Computed values

compound & symmetry & system & method & remark & result \\
\hline
CaO & Fm-3m & in shear on (111) along [11-2], other stresses relaxed & RPBE & past the first instability in r2SCAN & true shear stress (at 21% shear strain) 12.4 GPa; true shear stress (at 24.5% shear strain) 13.7 GPa; true shear stress (at 28% shear strain) 14.7 GPa; true shear stress (at 31.5% shear strain) 15.4 GPa; true shear stress (at 35% shear strain) 15.9 GPa; true shear stress (at 38.5% shear strain) 16.1 GPa \\
RuCp2 adsorbed on α-cristobalite SiO2(101) with 4.9 OCH3 per nm² & - & not dissociated, surface concentration 0.61E14 cm-2 & r2SCAN+rVV10 & distant slab atoms move, so it may depend on the cell's size & shortest nonbonded distance from adsorbate Ru to surface H 3.21 Å \\
single phosphorus atom on the (110) face of copper & - & - & transition-state theory on RPBE with r2SCAN+rVV10's prefactor & the same calculation in r2SCAN+rVV10 missed its lab check on barriers & rate per path of hopping in the easiest direction (25 °C) 1e+06 s⁻¹; rate per path of hopping in the easiest direction (100 °C) 2.2e+07 s⁻¹; rate per path of hopping in the easiest direction (250 °C) 7.3e+08 s⁻¹; rate per path of hopping in the easiest direction (400 °C) 5e+09 s⁻¹ \\
monoclinic hafnium dioxide & P2$_{1}$/c & vacancy–H defect pair ($\mathrm{V_{Hf}}$–$\mathrm{H_{i}}$), M$_{tot}$ = 1 μ_B at q = 0, M$_{tot}$ = 0 μ_B at q = -1 & r2SCAN & such barriers missed their lab check, and real ones can be far lower & classical capture barrier from the configuration-coordinate curves (electron capture at charge 0) 1.37 eV \\